Simulation summary

Q: What does PBEsol+DMFT give for Pt substituting for Co (next to 3 Co and 5 Ni) in Y2Co5Ni5 (Pmmm) (1 in 10)?
A: The largest paramagnetic-state d-shell local moment at long times is 0.768 μB and the largest equal-time local magnetic moment of any d shell is 1.587 μB.

Q: What does PBEsol+DMFT give for monoclinic Ge$_{2}$VF$_{8}$ (C2/m)?
A: The largest paramagnetic-state d-shell local moment at long times is 1.871 μB and the largest equal-time local magnetic moment of any d shell is 2.114 μB.

Task: estimate the PBEsol+DMFT result for Heusler FeCo$_{2}$Ge (Fm$\bar{3}$m).
Answer: largest paramagnetic-state d-shell local moment at long times 2.539 μB and largest equal-time local magnetic moment of any d shell 2.735 μB

Task: estimate the PBEsol+DMFT result for the (101) surface of YV2Al4 (I4/mmm) (4.1 Å film).
Answer: largest paramagnetic-state d-shell local moment at long times 0.968 μB, largest equal-time local magnetic moment of any d shell 2.108 μB and mass enhancement factor 1.664

Task: estimate the PBEsol+DMFT result for a neutral nitrogen interstitial defect in tetragonal MnRhAsO (P4/nmm) (32-atom supercell).
Answer: largest paramagnetic-state d-shell local moment at long times 4.674 μB and largest equal-time local magnetic moment of any d shell 4.707 μB

Q: What does PBEsol+DMFT give for monoclinic NbP$_{4}$ (C2/c)?
A: The largest paramagnetic-state d-shell local moment at long times is 0.241 μB, the largest equal-time local magnetic moment of any d shell is 1.760 μB and the mass enhancement factor is 1.180.

Task: estimate the PBEsol+DMFT result for a (001)-oriented tetragonal RhCo surface (I4$_{1}$/amd) (12.9-Å-thick slab).
Answer: largest paramagnetic-state d-shell local moment at long times 1.398 μB, largest equal-time local magnetic moment of any d shell 1.854 μB and mass enhancement factor 2.537

Q: What does PBEsol+DMFT give for cubic RuFeCoGa (F$\bar{4}$3m)?
A: The largest paramagnetic-state d-shell local moment at long times is 2.620 μB and the largest equal-time local magnetic moment of any d shell is 2.830 μB.

Q: What does PBEsol+DMFT give for a (100)-oriented tetragonal LuFe$_{2}$Si$_{2}$ surface (I4/mmm) (5.8-Å-thick slab)?
A: The largest paramagnetic-state d-shell local moment at long times is 1.108 μB, the largest equal-time local magnetic moment of any d shell is 1.954 μB and the mass enhancement factor is 2.102.

Q: What does PBEsol+DMFT give for an iron-for-vanadium substitution in cubic VPd$_{3}$ (Pm$\bar{3}$m) (1/8 substitution)?
A: The largest paramagnetic-state d-shell local moment at long times is 2.873 μB and the largest equal-time local magnetic moment of any d shell is 2.958 μB.

Task: estimate the PBEsol+DMFT result for full-Heusler TiMn$_{2}$Al.
Answer: largest paramagnetic-state d-shell local moment at long times 1.419 μB and largest equal-time local magnetic moment of any d shell 2.352 μB

Q: What does PBEsol+DMFT give for a zirconium-for-yttrium substitution in orthorhombic YFeIn$_{5}$ (Pmmm) (1/4 substitution)?
A: The largest paramagnetic-state d-shell local moment at long times is 0.991 μB and the largest equal-time local magnetic moment of any d shell is 1.967 μB.

Q: What does PBEsol+DMFT give for Pd2Se3 (R-3c)?
A: The largest paramagnetic-state d-shell local moment at long times is 0.049 μB, the largest equal-time local magnetic moment of any d shell is 0.938 μB and the mass enhancement factor is 1.059.

Task: estimate the PBEsol+DMFT result for orthorhombic Ni$_{5}$Si (Pmmn).
Answer: largest paramagnetic-state d-shell local moment at long times 0.153 μB, largest equal-time local magnetic moment of any d shell 1.017 μB and mass enhancement factor 1.663

Task: estimate the PBEsol+DMFT result for a (110)-oriented tetragonal FeCo$_{2}$Ni$_{2}$ surface (I4mm) (3.5-Å-thick slab).
Answer: largest paramagnetic-state d-shell local moment at long times 2.685 μB and largest equal-time local magnetic moment of any d shell 2.853 μB

Task: estimate the PBEsol+DMFT result for a (110)-oriented tetragonal CrIr$_{5}$ surface (P4/mmm) (5.7-Å-thick slab).
Answer: largest paramagnetic-state d-shell local moment at long times 3.601 μB and largest equal-time local magnetic moment of any d shell 3.842 μB

Q: What does PBEsol+DMFT give for Nb5Mo (Cmmm)?
A: The largest paramagnetic-state d-shell local moment at long times is 0.109 μB, the largest equal-time local magnetic moment of any d shell is 1.750 μB and the mass enhancement factor is 1.111.

Task: estimate the PBEsol+DMFT result for tetragonal Ti$_{3}$PtO (I4/mcm).
Answer: largest paramagnetic-state d-shell local moment at long times 0.267 μB and largest equal-time local magnetic moment of any d shell 1.609 μB

Q: What does PBEsol+DMFT give for Sc substituting for Mn in MnAl (P4/mmm) (1 in 16)?
A: The largest paramagnetic-state d-shell local moment at long times is 2.538 μB and the largest equal-time local magnetic moment of any d shell is 2.930 μB.

Q: What does PBEsol+DMFT give for ε-dititanium nitride?
A: The largest paramagnetic-state d-shell local moment at long times is 0.068 μB and the largest equal-time local magnetic moment of any d shell is 1.562 μB.

Task: estimate the PBEsol+DMFT result for the (111) surface of Co6BSn2 (Fm-3m) (12.9 Å film).
Answer: largest paramagnetic-state d-shell local moment at long times 0.735 μB, largest equal-time local magnetic moment of any d shell 1.545 μB and mass enhancement factor 2.020

Task: estimate the PBEsol+DMFT result for a cobalt-for-nickel substitution (next to 9 Ni and 3 Pd) in rhombohedral PtPdNi$_{2}$ (R$\bar{3}$m) (25% Co doping).
Answer: largest paramagnetic-state d-shell local moment at long times 1.628 μB and largest equal-time local magnetic moment of any d shell 1.928 μB

Q: What does PBEsol+DMFT give for CrPd14Ag (P4/mmm)?
A: The largest paramagnetic-state d-shell local moment at long times is 4.207 μB and the largest equal-time local magnetic moment of any d shell is 4.317 μB.

Task: estimate the PBEsol+DMFT result for Nb6VPt (I4/mmm).
Answer: largest paramagnetic-state d-shell local moment at long times 0.363 μB and largest equal-time local magnetic moment of any d shell 1.912 μB

Q: What does PBEsol+DMFT give for tetragonal LaFeCN (P4/nmm)?
A: The largest paramagnetic-state d-shell local moment at long times is 0.267 μB and the largest equal-time local magnetic moment of any d shell is 1.759 μB.

Q: What does PBEsol+DMFT give for orthorhombic Co$_{3}$Ni$_{5}$ (Pmm2)?
A: The largest paramagnetic-state d-shell local moment at long times is 1.000 μB and the largest equal-time local magnetic moment of any d shell is 1.665 μB.

Task: estimate the PBEsol+DMFT result for tetragonal Co2AuTe4 (I41/amd).
Answer: largest paramagnetic-state d-shell local moment at long times 0.054 μB and largest equal-time local magnetic moment of any d shell 1.321 μB

Task: estimate the PBEsol+DMFT result for a (10$\bar{1}$0)-oriented trigonal FeCoNi$_{2}$ surface (P$\bar{3}$m1) (8.5-Å-thick slab).
Answer: largest paramagnetic-state d-shell local moment at long times 2.459 μB and largest equal-time local magnetic moment of any d shell 2.719 μB

Task: estimate the PBEsol+DMFT result for a potassium-for-cesium substitution in tetragonal Cs$_{2}$MoCl$_{4}$Br$_{2}$ (I4/mmm) (1/8 substitution).
Answer: largest paramagnetic-state d-shell local moment at long times 1.872 μB and largest equal-time local magnetic moment of any d shell 2.280 μB

Task: estimate the PBEsol+DMFT result for a boron-for-nitrogen substitution in Z phase (NbCrN) (1/8 substitution).
Answer: largest paramagnetic-state d-shell local moment at long times 0.166 μB and largest equal-time local magnetic moment of any d shell 1.949 μB

Q: What does PBEsol+DMFT give for orthorhombic Zn$_{2}$VO$_{4}$ (Imma)?
A: The largest paramagnetic-state d-shell local moment at long times is 0.996 μB and the largest equal-time local magnetic moment of any d shell is 1.544 μB.

Q: What does PBEsol+DMFT give for a (100)-oriented tetragonal GdCr$_{2}$Si$_{2}$ surface (I4/mmm) (3.8-Å-thick slab)?
A: The largest paramagnetic-state d-shell local moment at long times is 1.036 μB, the largest equal-time local magnetic moment of any d shell is 2.321 μB and the mass enhancement factor is 1.755.